Computed values

Within SevenNet-0 (machine-learned potential), Sc3BiO7 (Cmcm) is found to have an arithmetic mean of the Voigt and Reuss shear moduli of 57.16 GPa, a Young's modulus E in the Hill approximation of 152.5 GPa, a VRH Poisson's ratio of 0.334, a polycrystalline longitudinal sound velocity of 6.441 km s⁻¹, a S-wave velocity of the polycrystalline material of 3.219 km s⁻¹ and a ΘD (elastic) of 463.6 K.
Within r2SCAN, Cs2H4AsPO8 (C2, #5) is found to have a lattice parameter a of 11.01 Å, a lattice constant b of 7.795 Å, a cell length c of 7.929 Å, a D_calc of 3.410 g/cc, an average nearest-neighbor distance of 1.471 Å and a conventional-cell β of 133.9 degrees.
Within HSE06, Mn3Sn (Fm-3m) (-1.5% uniaxial strain along [001]) (remark: not the ground state) is found to have a net magnetic moment μ of 3.10 μB/atom.
Within vdW-DF-C09, Sr3MgFe2O9 (P-3m1, #164) (-1.5% biaxial strain in the (0001) plane) is found to have a calculated minimum direct band gap of 0.601 eV.
ZrWCoSi2 (I-4m2, #119) was studied in PBEsol, where its lattice parameter a equals 3.732 Å, its cell length c equals 10.72 Å, its D_calc equals 8.675 g/cc, its average nearest-neighbor distance equals 2.461 Å, its minimum first-shell distance around Zr equals 2.879 Å and its maximum distance from Zr to its first-shell neighbors equals 2.879 Å.
Within BEEF-vdW, beta-Cu3Ti is found to have a formation energy from the elements of -0.07 eV per atom.
Ti3C2N (Immm, #71) (at 6 GPa) was studied in r2SCAN, where its maximum distance from C to its first-shell neighbors equals 2.139 Å and its change in cell volume equals -2.077 %.
Within r2SCAN, YCu2Sb (P63/mmc) is found to have a volume per atom of 18.7 Å³/atom.